NbRh (space group P4/mmm), r2SCAN structure by HSE06 + Boltzmann transport with a constant mean free path (remark: not checked against measurements; the lattice has imaginary phonons at 295 K in one or more functionals) => transverse orbital magnetoresistance Δρ/ρ (averaged over three axes, with field times mean free path at 100 T nm) 0.37 %, transverse orbital magnetoresistance Δρ/ρ (averaged over three axes, with field times mean free path at 1000 T nm) 13 %, longitudinal orbital magnetoresistance Δρ/ρ (averaged over three axes, with field times mean free path at 100 T nm) 0.14 %, longitudinal orbital magnetoresistance Δρ/ρ (averaged over three axes, with field times mean free path at 1000 T nm) 5.4 %
SrPdGa3 (space group Cmcm, orthorhombic), at the r2SCAN equilibrium geometry, lattice constants ordered c < a < b by r²SCAN + Boltzmann transport with a constant mean free path (remark: not checked against measurements) => transverse orbital magnetoresistance Δρ/ρ (averaged over three axes, with field times mean free path at 100 T nm) 2.8 %, transverse orbital magnetoresistance Δρ/ρ (averaged over three axes, with field times mean free path at 1000 T nm) 52 %, longitudinal orbital magnetoresistance Δρ/ρ (averaged over three axes, with field times mean free path at 100 T nm) 1.5 %, longitudinal orbital magnetoresistance Δρ/ρ (averaged over three axes, with field times mean free path at 1000 T nm) 24 %
Pb (elemental lead) (space group Fm-3m, cubic), r2SCAN-relaxed structure by LAK + Boltzmann transport with a constant mean free path (remark: not checked against measurements) => transverse orbital magnetoresistance Δρ/ρ (averaged over three axes, with field times mean free path at 100 T nm) 0.28 %, transverse orbital magnetoresistance Δρ/ρ (averaged over three axes, with field times mean free path at 1000 T nm) 16 %, longitudinal orbital magnetoresistance Δρ/ρ (averaged over three axes, with field times mean free path at 100 T nm) 0.17 %, longitudinal orbital magnetoresistance Δρ/ρ (averaged over three axes, with field times mean free path at 1000 T nm) 11 %
Heusler LuAu2In, r2SCAN-relaxed structure by HSE06 + Boltzmann transport with a constant mean free path (remark: not checked against measurements) => transverse orbital magnetoresistance Δρ/ρ (averaged over three axes, with field times mean free path at 100 T nm) 1.8 %, transverse orbital magnetoresistance Δρ/ρ (averaged over three axes, with field times mean free path at 1000 T nm) 46 %, longitudinal orbital magnetoresistance Δρ/ρ (averaged over three axes, with field times mean free path at 100 T nm) 1.3 %, longitudinal orbital magnetoresistance Δρ/ρ (averaged over three axes, with field times mean free path at 1000 T nm) 20 %
D022 tantalum trialuminide, r2SCAN-relaxed structure by r²SCAN with spin–orbit coupling + Boltzmann transport with a constant mean free path (remark: not checked against measurements) => transverse orbital magnetoresistance Δρ/ρ (averaged over three axes, with field times mean free path at 100 T nm) 2.6 %, transverse orbital magnetoresistance Δρ/ρ (averaged over three axes, with field times mean free path at 1000 T nm) 110 %, longitudinal orbital magnetoresistance Δρ/ρ (averaged over three axes, with field times mean free path at 100 T nm) 0.54 %, longitudinal orbital magnetoresistance Δρ/ρ (averaged over three axes, with field times mean free path at 1000 T nm) 8.3 %
Hf3P2 (space group Pnma, orthorhombic), structure optimized with r2SCAN, axes chosen so that a > c > b by r²SCAN with spin–orbit coupling + Boltzmann transport with a constant mean free path (remark: not checked against measurements) => transverse orbital magnetoresistance Δρ/ρ (averaged over three axes, with field times mean free path at 100 T nm) 3.0 %, transverse orbital magnetoresistance Δρ/ρ (averaged over three axes, with field times mean free path at 1000 T nm) 65 %, longitudinal orbital magnetoresistance Δρ/ρ (averaged over three axes, with field times mean free path at 100 T nm) 0.75 %, longitudinal orbital magnetoresistance Δρ/ρ (averaged over three axes, with field times mean free path at 1000 T nm) 13 %
Hf2Au (space group I4/mmm, tetragonal), r2SCAN-relaxed structure by LAK + Boltzmann transport with a constant mean free path (remark: not checked against measurements) => transverse orbital magnetoresistance Δρ/ρ (averaged over three axes, with field times mean free path at 100 T nm) 0.76 %, transverse orbital magnetoresistance Δρ/ρ (averaged over three axes, with field times mean free path at 1000 T nm) 25 %, longitudinal orbital magnetoresistance Δρ/ρ (averaged over three axes, with field times mean free path at 100 T nm) 0.53 %, longitudinal orbital magnetoresistance Δρ/ρ (averaged over three axes, with field times mean free path at 1000 T nm) 14 %
Li2CdPb (space group F-43m, cubic), r2SCAN-relaxed structure by r²SCAN + Boltzmann transport with a constant mean free path (remark: not checked against measurements; the lattice has imaginary phonons at 295 K in one or more functionals) => transverse orbital magnetoresistance Δρ/ρ (averaged over three axes, with field times mean free path at 100 T nm) 4.3 %, transverse orbital magnetoresistance Δρ/ρ (averaged over three axes, with field times mean free path at 1000 T nm) 160 %, longitudinal orbital magnetoresistance Δρ/ρ (averaged over three axes, with field times mean free path at 100 T nm) 3.8 %, longitudinal orbital magnetoresistance Δρ/ρ (averaged over three axes, with field times mean free path at 1000 T nm) 83 %
KSn2 (space group P63/mmc), r2SCAN structure by HSE06 + Boltzmann transport with a constant mean free path (remark: not checked against measurements) => transverse orbital magnetoresistance Δρ/ρ (averaged over three axes, with field times mean free path at 100 T nm) 2.4 %, transverse orbital magnetoresistance Δρ/ρ (averaged over three axes, with field times mean free path at 1000 T nm) 51 %, longitudinal orbital magnetoresistance Δρ/ρ (averaged over three axes, with field times mean free path at 100 T nm) 1.0 %, longitudinal orbital magnetoresistance Δρ/ρ (averaged over three axes, with field times mean free path at 1000 T nm) 17 %
Cu3Au-type ScIr3, r2SCAN-relaxed structure by HSE06 + Boltzmann transport with a constant mean free path (remark: not checked against measurements) => transverse orbital magnetoresistance Δρ/ρ (averaged over three axes, with field times mean free path at 100 T nm) 0.78 %, transverse orbital magnetoresistance Δρ/ρ (averaged over three axes, with field times mean free path at 1000 T nm) 27 %, longitudinal orbital magnetoresistance Δρ/ρ (averaged over three axes, with field times mean free path at 100 T nm) 0.45 %, longitudinal orbital magnetoresistance Δρ/ρ (averaged over three axes, with field times mean free path at 1000 T nm) 9.1 %
NiRhP (space group P-62m, hexagonal), r2SCAN-relaxed structure by LAK + Boltzmann transport with a constant mean free path (remark: not checked against measurements) => transverse orbital magnetoresistance Δρ/ρ (averaged over three axes, with field times mean free path at 100 T nm) 0.96 %, transverse orbital magnetoresistance Δρ/ρ (averaged over three axes, with field times mean free path at 1000 T nm) 43 %, longitudinal orbital magnetoresistance Δρ/ρ (averaged over three axes, with field times mean free path at 100 T nm) 0.19 %, longitudinal orbital magnetoresistance Δρ/ρ (averaged over three axes, with field times mean free path at 1000 T nm) 4.6 %
Ca3Al2Ge2 (space group Immm, orthorhombic), r2SCAN-relaxed structure, a < b < c by r²SCAN + Boltzmann transport with a constant mean free path (remark: not checked against measurements) => transverse orbital magnetoresistance Δρ/ρ (averaged over three axes, with field times mean free path at 100 T nm) 0.63 %, transverse orbital magnetoresistance Δρ/ρ (averaged over three axes, with field times mean free path at 1000 T nm) 28 %, longitudinal orbital magnetoresistance Δρ/ρ (averaged over three axes, with field times mean free path at 100 T nm) 0.40 %, longitudinal orbital magnetoresistance Δρ/ρ (averaged over three axes, with field times mean free path at 1000 T nm) 12 %